Computed values

Task: estimate the RPBE at r2SCAN's lattice result for a complex of a B-for-Si substitution and a N-for-C substitution in 4H-CSi (P63mc) (4H polytype, charge state 0, C_3v symmetry).
Answer: mean separation of the defect's boron atom from 3 neighbouring carbon atoms 1.661 Å and mean separation of the defect's nitrogen atom from 3 neighbouring silicon atoms 1.819 Å